At the r²SCAN+D3(BJ) level, trigonal Zr$_{3}$SeTe$_{5}$ (space group P3m1, trigonal) (-1.6% equibiaxial strain in (0001)) shows a mean atomic volume of 29.2 Å³ per atom.

At the hybrid DFT (HSE06) level, orthorhombic Ta$_{5}$Cu (space group Cmmm, orthorhombic) shows a formation energy of 0.12 eV atom⁻¹.